DFT results

At the ωB97M-V/SMD//B3LYP-D4 level, Si–Si bond hydrolysis by liquid water at the (100)-like SiH(OH)-Si edge site of the H-terminated Si10 cage cluster (adduct-free direct route in pure H₂O, 3 explicit waters in addition to the reactants) (remark: this method missed its lab check) shows an electronic part (gas phase) of the Gibbs activation barrier at 25 °C of 48.4 kJ/mol, a continuum solvation component of the Gibbs free energy barrier at 25 °C of -5.8 kJ/mol, a ΔZPVE term in ΔG‡ (25 °C) of -10.0 kJ/mol, a ΔH‡_thermal (25 °C, excl. ZPE) of -1.8 kJ/mol and an entropic barrier −TΔS‡ at 25 °C of 48.2 kJ/mol.

At the harmonic transition-state theory on r2SCAN+rVV10//rev-vdW-DF2 level, the reaction CH3CH2CH3* → CH3CH2CH2* + H* on Hf/N-terminated HfN(100) (remark: the same calculation in rev-vdW-DF2 missed its lab check on barriers; the program warned about an electronic state) shows a decadic logarithm of the forward rate coefficient in s⁻¹ at 200 °C of 0.4, a decadic logarithm of the forward rate coefficient in s⁻¹ at 300 °C of 2.5, a decadic logarithm of the forward rate coefficient in s⁻¹ at 400 °C of 3.9, a lg(k_rev/s⁻¹) at 300 °C, site-normalised, unit coverages of -2.0 and a base-10 logarithm of the reactive sticking coefficient at 300 °C of -8.6.

At the harmonic transition-state theory on RPBE//rev-vdW-DF2 level, the bond-breaking step that turns adsorbed CoH(PF3)4 into adsorbed Co(PF3)4 plus hydrogen adatom on Co/Si-terminated CoSi(100) (remark: no saddle was found on the path) shows a lg(k_rev/s⁻¹) at 300 °C, site-normalised, unit coverages of 11.6 and a base-10 logarithm of the reactive sticking coefficient at 300 °C of -12.0.

According to DFT-r2SCAN, an N interstitial at the Σ9 (221)/[1-10] symmetric tilt GB in CsCl-type NiAl (area per solute atom of 0.74 nm²) (remark: not checked against measurements) has a lowest segregation energy relative to an interstitial site in bulk NiAl (negative = favored) of -1.35 eV.

According to DD-PBE0, oxygen vacancy (V_O) in amorphous indium zinc oxide with In:Zn = 1:2 (Fermi level at the conduction band edge, relative to ½O2) (remark: a learned potential made the glass; not checked against measurements) has a standard deviation among samples of the sum E_f(most stable site) + long-range E_m, charge +2 of 0.32 eV.

According to HSE06//r2SCAN+rVV10, the removal of one surface atom as SiF4(g) on reconstructed clean β-Si3N4(0001) surface after replacement of 2.0 N atoms per nm² with 3 F each (1.50 nm^2 surface supercell) (remark: not checked against measurements; a rebuilt layer, which a real surface needn't reach; an upper bound) has a removal energy at the easiest site found, with any ligands taken from the surface of 10.17 eV.

According to HISS, O vacancy near the amorphous HfO2/amorphous InGaZnO4 interface (interface 2, depth 4.4 Å into a-HfO2, 3 hafnium neighbors) (remark: one site in one model; shallow levels aren't counted; a lower structure may be missing) has a stable charge state q for any E_F in the a-InGaZnO4 gap of 2 e.

At the rev-vdW-DF2//r2SCAN+rVV10 level, F-adsorbed Ir(111) (θ = 1.3 F/nm², initially adsorbate-free surface) (0.76 nm^2 surface supercell) (remark: r2SCAN+rVV10 missed its lab check on level shifts) shows a work function Φ of 6.19 eV and a change in work function from the unmodified surface of 0.42 eV.